DFT results

(1 0 1)-oriented Er3NiSn2 surface (Pnma) / DFT (r2SCAN) / adsorption energy of whole CO2 in r2SCAN -3.81 eV
Ni3ZnB2 (C2/m), (001) surface / DFT (r2SCAN) / adsorption energy of whole CO2 in r2SCAN -0.65 eV